DFT results

Na4Be3O5 (C2/c) was studied in DFT (r2SCAN), where its shortest Be–O bond length equals 1.49 Å and its shortest Na–O bond length equals 2.24 Å.
Within r²SCAN+rVV10, triclinic C<sub>6</sub>H<sub>12</sub>CaN<sub>4</sub>O<sub>9</sub>S<sub>2</sub> (P-1) is found to have a shortest Ca–O bond length of 2.34 Å.
Within DFT (r2SCAN), cubic GdCu<sub>4</sub>Tl (F-43m) is found to have a minimum Cu–Cu interatomic distance of 2.55 Å, a shortest Cu–Tl bond length of 3.00 Å and a shortest Gd–Cu bond length of 3.00 Å.
orthorhombic RbSm<sub>2</sub>CuSe<sub>4</sub> (Cmcm) was studied in r²SCAN+rVV10, where its shortest Cu–Se bond length equals 2.45 Å, its shortest Sm–Se bond length equals 2.86 Å and its shortest Rb–Se bond length equals 3.30 Å.